Simulation summary

α-cristobalite SiO2(101) with 4.9 single silanols per nm², reaction O-SiMe3* + H2O → O-H* + SiMe3(OH) (inhibitor's displacement; following O-H* + SiMe3(NMe2) → O-SiMe3* + HNMe2; the grafted Si is bonded to one O of the surface), 1.63 nm² cell by transition-state theory on RPBE//r2SCAN+rVV10 (remark: not checked against measurements) => log10 of the rate constant of crossing the barrier in s⁻¹ (from the adsorbed state, 300 °C) -4.0, log10 of the rate constant of crossing the barrier in s⁻¹ (from the adsorbed state, 400 °C) -1.6
hydroxylated monoclinic HfO2(-111), with 2.3 terminal OH and 2.3 bridging OH per nm², reaction O-H* + O-HfI3* → (O)2HfI2* + HI (later ligand exchange; following O-H* + HfI4 → O-HfI3* + HI; the grafted Hf is bonded to two O and one OH of the surface), 1.31 nm² cell by transition-state theory on r2SCAN+rVV10 (remark: this method missed its lab check on barriers; the products lie above the transition state) => log10 of the rate constant of crossing the barrier in s⁻¹ (100 °C) -2.1, log10 of the rate constant of crossing the barrier in s⁻¹ (200 °C) 1.2, log10 of the rate constant of crossing the barrier in s⁻¹ (300 °C) 3.3, log10 of the rate constant of crossing the barrier in s⁻¹ (400 °C) 4.8
β-phase Si3N4(0001) with surface group densities of 6.0 nm⁻² (NH2) and 6.0 nm⁻² (NH), reaction N-H* + SiCl4 → N-SiCl3* + HCl (first ligand exchange), 1.50 nm² slab cell by transition-state theory on r2SCAN+rVV10 (remark: this method missed its lab check on barriers; a lower path may exist) => log10 of the rate constant of crossing the barrier in s⁻¹ (from the adsorbed state, 300 °C) 11.2, log10 of the rate constant of crossing the barrier in s⁻¹ (from the adsorbed state, 400 °C) 11.4
bare InAs film surface, (110) orientation, reaction MoO2Cl2 → MoO2Cl* + Cl* (dissociative adsorption), 1.57 nm² slab cell by transition-state theory on HSE06-D3(BJ)//r2SCAN+rVV10 (remark: r2SCAN+rVV10 missed its lab check on barriers) => log10 of the rate constant of crossing the barrier in s⁻¹ (from the adsorbed state, 100 °C) 9.5, log10 of the rate constant of crossing the barrier in s⁻¹ (from the adsorbed state, 200 °C) 10.2, log10 of the rate constant of crossing the barrier in s⁻¹ (from the adsorbed state, 300 °C) 10.6, log10 of the rate constant of crossing the barrier in s⁻¹ (from the adsorbed state, 400 °C) 10.9
otherwise H-passivated Si(001)-2×1 surface, reaction SiH2Cl* + H* → SiH2* + HCl(g) (elimination from an adsorbed fragment; the group's Cl leaves with the other site's H) at the two atoms of one dimer (Ge-SiH2Cl and Ge-H), 2.36 nm² slab cell by transition-state theory on ωB97M-V//r2SCAN+rVV10 (remark: not checked against measurements; a lower path may exist) => log10 of the rate constant of crossing the barrier in s⁻¹ (from the start of the path, 400 °C) -9.2, log10 of the rate constant of crossing the barrier in s⁻¹ (from the start of the path, 600 °C) -4.0, log10 of the rate constant of crossing the barrier in s⁻¹ (from the start of the path, 800 °C) -0.7, log10 of the rate constant of crossing the barrier in s⁻¹ (from the start of the path, 1000 °C) 1.6
H-covered Si(001)-2×1, reaction H* + H* → H2(g) (recombinative desorption) at facing atoms of two dimer rows (Si-H and Si-H), 2.36 nm² cell by transition-state theory on RPBE//r2SCAN+rVV10 (remark: r2SCAN+rVV10 missed its lab check on barriers) => log10 of the rate constant of crossing the barrier in s⁻¹ (400 °C) -3.8, log10 of the rate constant of crossing the barrier in s⁻¹ (600 °C) 0.2, log10 of the rate constant of crossing the barrier in s⁻¹ (800 °C) 2.7, log10 of the rate constant of crossing the barrier in s⁻¹ (1000 °C) 4.4
otherwise clean Si(001) 2×1 surface with one Sb atom in the nearest equivalent outermost-layer site not bonded to the site, reaction H* + H* → H2(g) (recombinative desorption) at the two atoms of one dimer (Si-H and Si-H), 2.36 nm² slab cell by transition-state theory on r2SCAN+rVV10 (remark: this method missed its lab check on barriers) => log10 of the rate constant of crossing the barrier in s⁻¹ (400 °C) -5.4, log10 of the rate constant of crossing the barrier in s⁻¹ (600 °C) -1.1, log10 of the rate constant of crossing the barrier in s⁻¹ (800 °C) 1.7, log10 of the rate constant of crossing the barrier in s⁻¹ (1000 °C) 3.5
adsorbate-free Ru(0001), reaction aniline → NHPh* + H* (dissociative adsorption), 1.01 nm² slab cell by transition-state theory on RPBE//r2SCAN+rVV10 (remark: r2SCAN+rVV10 missed its lab check on barriers) => log10 of the rate constant of crossing the barrier in s⁻¹ (from the adsorbed state, 100 °C) 3.7, log10 of the rate constant of crossing the barrier in s⁻¹ (from the adsorbed state, 200 °C) 5.7, log10 of the rate constant of crossing the barrier in s⁻¹ (from the adsorbed state, 300 °C) 7.0, log10 of the rate constant of crossing the barrier in s⁻¹ (from the adsorbed state, 400 °C) 8.0
H-covered 4H-SiC(11-20), reaction SiH2(g) + H* → SiH3* (insertion in a surface bond) at a surface Si atom, 1.07 nm² slab cell by transition-state theory on ωB97M-V//r2SCAN+rVV10 (remark: not checked against measurements) => log10 of the rate constant of crossing the barrier in s⁻¹ (from the adsorbed state, 1100 °C) 12.1, log10 of the rate constant of crossing the barrier in s⁻¹ (from the adsorbed state, 1350 °C) 12.2, log10 of the rate constant of crossing the barrier in s⁻¹ (from the adsorbed state, 1600 °C) 12.3
otherwise H-covered AlN(0001), reaction NH2* + H* → NH* + H2(g) (elimination from an adsorbed fragment; the group's H leaves with the other site's H) at two neighbouring top atoms (Al-NH2 and Al-H), H on three top atoms in four, 1.00 nm² cell by transition-state theory on RPBE//r2SCAN+rVV10 (remark: not checked against measurements; the surface rearranged as it relaxed) => log10 of the rate constant of crossing the barrier in s⁻¹ (1100 °C) 8.4, log10 of the rate constant of crossing the barrier in s⁻¹ (1350 °C) 9.2, log10 of the rate constant of crossing the barrier in s⁻¹ (1600 °C) 9.7
Mo(110) at a terrace loading of 0.9 F/nm², etch step *MoO2 + *F → MoO2F(g) (the Mo is an adatom, and takes F from the terrace), lateral cell area of 1.12 nm² by transition-state theory on RPBE//r2SCAN+rVV10 (remark: not checked against measurements; the products lie above the transition state) => log10 of the rate constant of crossing the barrier in s⁻¹ (25 °C) 5.8, log10 of the rate constant of crossing the barrier in s⁻¹ (250 °C) 8.8, log10 of the rate constant of crossing the barrier in s⁻¹ (600 °C) 10.4
amorphous InGaZnO4 with 6.9 OH per nm², reaction O-H* + O-Si(SiCl3)Cl2* → (O)2Si(SiCl3)Cl* + HCl (later ligand exchange; following O-H* + Si2Cl6 → O-Si(SiCl3)Cl2* + HCl; the grafted Si is bonded to one O of the surface; SiCl3 = trichlorosilyl), 1.16 nm² cell by transition-state theory on rev-vdW-DF2//r2SCAN+rVV10 (remark: r2SCAN+rVV10 missed its lab check on barriers; may be largely strain; one patch of a glass that a learned potential made) => log10 of the rate constant of crossing the barrier in s⁻¹ (100 °C) 7.5, log10 of the rate constant of crossing the barrier in s⁻¹ (200 °C) 8.5, log10 of the rate constant of crossing the barrier in s⁻¹ (300 °C) 9.2, log10 of the rate constant of crossing the barrier in s⁻¹ (400 °C) 9.7
otherwise H-covered GaN(0001), strained by +3.0% in its plane, reaction CH3* + H* → CH4(g) (recombinative desorption) at two neighbouring top atoms (Ga-CH3 and Ga-H), H on three top atoms in four, 1.11 nm² cell by transition-state theory on rev-vdW-DF2//r2SCAN+rVV10 (remark: r2SCAN+rVV10 missed its lab check on barriers) => log10 of the rate constant of crossing the barrier in s⁻¹ (700 °C) 1.2, log10 of the rate constant of crossing the barrier in s⁻¹ (900 °C) 3.2, log10 of the rate constant of crossing the barrier in s⁻¹ (1100 °C) 4.6
otherwise H-passivated Si(001)-2×1 surface, reaction Si2H6(g) → SiH3* + SiH3* (dissociative adsorption; SiH3 goes to the Si atom and SiH3 to the Sn atom) at the two atoms of one dimer (bare Si and bare Sn), 2.36 nm² slab cell by transition-state theory on HSE06-D3(BJ)//r2SCAN+rVV10 with a CCSD(T) cluster correction (remark: r2SCAN+rVV10 missed its lab check on barriers; one fragment hasn't reached its own site) => log10 of the rate constant of crossing the barrier in s⁻¹ (from the adsorbed state, 800 °C) 9.7, log10 of the rate constant of crossing the barrier in s⁻¹ (from the adsorbed state, 1000 °C) 10.1
hydrogen-covered silicon (001)-2×1 surface containing nonrebonded SB steps, reaction Cl(g) + H* → HCl(g) (abstraction by a radical) at a surface Si atom at a step's edge, 4.73 nm² slab cell by transition-state theory on HSE06-D3(BJ)//r2SCAN+rVV10 with a ωB97M-V cluster correction (remark: r2SCAN+rVV10 missed its lab check on barriers; a barrierless path may exist; an electron probably moves on adsorption; other bonds change too; the surface has already gained unpaired spins) => log10 of the rate constant of crossing the barrier in s⁻¹ (from the adsorbed state, 400 °C) 5.0, log10 of the rate constant of crossing the barrier in s⁻¹ (from the adsorbed state, 600 °C) 7.1, log10 of the rate constant of crossing the barrier in s⁻¹ (from the adsorbed state, 800 °C) 8.4, log10 of the rate constant of crossing the barrier in s⁻¹ (from the adsorbed state, 1000 °C) 9.3
otherwise clean Si(001)-2×1, with one P atom in the nearest like top site that isn't bonded to the site, reaction SiH3* → SiH2* + H* (decomposition of an adsorbed fragment; the group's H moves to a surface Si atom that is three or more bonds from its site, and its Si atom bonds to a surface Si atom that is two bonds from its site) at the two atoms of one dimer (Si-SiH3 and Si-H), 2.36 nm² cell by transition-state theory on RPBE//r2SCAN+rVV10 (remark: r2SCAN+rVV10 missed its lab check on barriers; a bare dimer is flat rather than buckled in some state) => log10 of the rate constant of crossing the barrier in s⁻¹ (400 °C) 2.9, log10 of the rate constant of crossing the barrier in s⁻¹ (600 °C) 5.1, log10 of the rate constant of crossing the barrier in s⁻¹ (800 °C) 6.5, log10 of the rate constant of crossing the barrier in s⁻¹ (1000 °C) 7.5
AlN(10-10) surface without adsorbates, reaction Mg (adatom) + Al (top layer) → Mg (top layer) + Al (adatom) (an adatom's exchange into the top layer), 1.23 nm² slab cell by transition-state theory on r2SCAN+rVV10 (remark: not checked against measurements) => log10 of the rate constant of crossing the barrier in s⁻¹ (from an intermediate, 1100 °C) 7.1, log10 of the rate constant of crossing the barrier in s⁻¹ (from an intermediate, 1350 °C) 8.0, log10 of the rate constant of crossing the barrier in s⁻¹ (from an intermediate, 1600 °C) 8.7
H-terminated Si0.75Ge0.25(001)-(2×1) apart from the reaction site, reaction SiHCl3(g) → SiHCl2* + Cl* (dissociative adsorption) at the two atoms of one dimer (bare Si and bare Si), 2.41 nm² slab cell by transition-state theory on HSE06-D3(BJ)//r2SCAN+rVV10 with a ωB97M-V cluster correction (remark: r2SCAN+rVV10 missed its lab check on barriers; one random arrangement of the alloy) => log10 of the rate constant of crossing the barrier in s⁻¹ (from the adsorbed state, 800 °C) 10.8, log10 of the rate constant of crossing the barrier in s⁻¹ (from the adsorbed state, 1000 °C) 11.0
AlN(10-10) surface without adsorbates, reaction Si (adatom) + Al (top layer) → Si (top layer) + Al (adatom) (an adatom's exchange into the top layer), 1.23 nm² slab cell by transition-state theory on HSE06-D3(BJ)//r2SCAN+rVV10 (remark: not checked against measurements) => log10 of the rate constant of crossing the barrier in s⁻¹ (1100 °C) 6.6, log10 of the rate constant of crossing the barrier in s⁻¹ (1350 °C) 7.5, log10 of the rate constant of crossing the barrier in s⁻¹ (1600 °C) 8.2
otherwise H-covered Ge(001)-(2×1) with an in-plane strain of +1.5%, reaction Cl* + H* → HCl(g) (recombinative desorption) with one atom from each of two neighbouring top atoms that aren't dimerised (GeH-Cl and GeH-H), 2.64 nm² slab cell by transition-state theory on rev-vdW-DF2//r2SCAN+rVV10 (remark: r2SCAN+rVV10 missed its lab check on barriers; a lower path may exist) => log10 of the rate constant of crossing the barrier in s⁻¹ (300 °C) -1.0, log10 of the rate constant of crossing the barrier in s⁻¹ (400 °C) 1.1, log10 of the rate constant of crossing the barrier in s⁻¹ (500 °C) 2.7